The ligand transfer F* + SOCl2 → Cl* + SOFCl, which hands Cl to a top In atom (originally bonded to 3 O and 3 F) on surface-fluorinated bixbyite In2O3(111) (F coverage: 3.4 atoms/nm²) (1.78 nm² surface cell) was studied in r²SCAN+rVV10, where its Bader charge of the reacting In atom at the transition state equals 1.96 e, its Bader charge of the reacting F atom at the transition state equals -0.65 e, its Bader charge of the reacting S atom at the transition state equals 1.98 e and its Bader charge of the reacting Cl atom at the transition state equals -0.54 e.
The recoil ejection of SiCl3 from the surface of Si(111), with one H on each top Si atom, then modified (added HCl: 3.5 per nm²) (kick along the outward normal to the group SiCl3 as a whole, which has 1 Si-Si bond to the surface and whose Si lies 1.10 Å below the highest atom, 1.15 nm² cell at 0 K) was studied in DFT (r2SCAN) (remark: this method missed its lab check on differences between elements' cohesive energies), where its frozen-atom removal energy (to take neutral SiCl3 far away with every atom frozen) equals 2.79 eV.